When the loss of one H atom from adsorbed Mo(CH2CHCH2)4 to the Mo(110) surface, leaving Mo(CH2CHCH2)3(CH2CHCH)* and H*, at a hydrogen precoverage of 11.4 atoms per nm² (1.75 nm² cell) is calculated with rev-vdW-DF2, the breaking C-H bond distance at the TS is 1.59 Å, the ν‡ (magnitude of the imaginary frequency, fixed slab) is 793 cm-1, the total net Bader charge of the adsorbed species in the TS geometry is -1.49 e and the ZPE correction to the forward barrier is 0.01 eV.
When dissociation of adsorbed Rh(hfac)(CO)2 into adsorbed Rh(CF3C(O)CC(CF3)O)(CO)2 and adsorbed H on Rh(111) carrying 5.7 preadsorbed NH per nm² (1.57 nm² cell, hfac: hexafluoroacetylacetonate) is calculated with rev-vdW-DF2 (remark: the barrier may be too high, as the path starts above the reactants' lowest state), the breaking C-H bond distance at the TS is 1.61 Å, the ν‡ (magnitude of the imaginary frequency, fixed slab) is 937 cm-1, the total net Bader charge of the adsorbed species in the TS geometry is -1.25 e and the ZPE correction to the forward barrier is -0.24 eV.